First-principles data

r2SCAN+rVV10 run on monoclinic AgS2 (space group C2/m) finished: E_f = 0.00 eV per atom
r2SCAN+rVV10 run on monoclinic TlCaGeCl5 (space group C2/c) finished: E_f = -1.66 eV per atom
r2SCAN+U+rVV10 run on trigonal K3AgCo2Br8 (space group P-3m1) finished: E_f = -1.15 eV per atom
DFT-r2SCAN run on orthorhombic Y4RhPt3 (space group Pmm2) finished: E_f = -1.21 eV per atom
DFT-r2SCAN run on Pt(SeO3)2 (space group Pa-3) finished: E_f = -0.72 eV per atom
r2SCAN+rVV10 run on tetragonal Sr8Sb5Br (space group I-4) finished: E_f = -1.42 eV per atom
DFT-r2SCAN run on tetragonal TiSb2 (space group I4/mcm) finished: E_f = -0.42 eV per atom
DFT-r2SCAN run on hexagonal Y3Al (space group P63/mmc) finished: E_f = -0.21 eV per atom
DFT-r2SCAN run on rhombohedral Fe3ZnC (space group R-3m) finished: E_f = 0.09 eV per atom
DFT-r2SCAN run on monoclinic Ca2Rh2GaSn3 (space group Cm) finished: E_f = -0.69 eV per atom
DFT-r2SCAN run on trigonal Rb3Pm(BO3)2 (space group P-3m1) finished: E_f = -2.62 eV per atom
DFT-r2SCAN run on hexagonal Ti6ZnTe2 (space group P-62m) finished: E_f = -0.42 eV per atom
r2SCAN+rVV10 run on triclinic C8H18Cu3N12O6S2 (space group P-1) finished: E_f = -0.15 eV per atom
r2SCAN+rVV10 run on triclinic C21H13ClO (space group P-1) finished: E_f = -0.02 eV per atom
DFT-r2SCAN run on monoclinic ScGeF7 (space group P21/m) finished: E_f = -3.34 eV per atom
DFT-r2SCAN run on hexagonal Ca2Mg3Ir (space group P63/mmc) finished: E_f = -0.23 eV per atom
r2SCAN+U run on triclinic Mg2Cr3O8 (space group P-1) finished: E_f = -2.34 eV per atom
DFT-r2SCAN run on tetragonal Hf4NbGa3 (space group I4/mcm) finished: E_f = -0.50 eV per atom
r2SCAN+U run on Nd3Ti3O8Se2 (space group P21/m) finished: E_f = -3.26 eV per atom
r2SCAN+rVV10 run on orthorhombic BaAgScSe3 (space group Pnma) finished: E_f = -1.69 eV per atom
DFT-r2SCAN run on tetragonal Ca2Ni4GeSb3 (space group P-4m2) finished: E_f = -0.55 eV per atom
DFT-r2SCAN run on TiVGaC (space group P-3m1) finished: E_f = -0.71 eV per atom
DFT-r2SCAN run on monoclinic SrMg3Ag9 (space group C2/m) finished: E_f = -0.12 eV per atom
DFT-r2SCAN run on rhombohedral Hf4FeCo2 (space group R-3m) finished: E_f = -0.15 eV per atom